r2SCAN meta-GGA predicts that Be₂Ge₃O₈ in Pmn2₁, No. 31 has a density of 5.39 g/cm3.
r2SCAN+rVV10 gives AgMgBeAlTe₄ in I4̄, No. 82 an average volume per atom of 29 A^3/atom.